Zr4CO3 in Pm-3m, cubic | MACE-MPA-0 (machine-learned potential) (remark: doubtful: the cell and its end members may not have kept one structure) | ΔE_mix vs. Fm-3m ZrC and Fm-3m ZrO: -112.7 meV atom⁻¹
Zr2CO in P4/mmm | HSE06 (remark: doubtful: the cell and its end members may not have kept one structure) | ΔE_mix vs. Fm-3m ZrC and Fm-3m ZrO: -154.5 meV atom⁻¹